Computed values

| formula | symmetry | functional | lowest optical phonon frequency at Γ (imaginary shown as negative) [1/cm] |
|---|---|---|---|
| Ba3MgSn4O12 | No. 25 | MACE-MPA-0 (machine-learned potential) | -76.36 |
| wurtzite InSb | - | AM05 | 31.43 |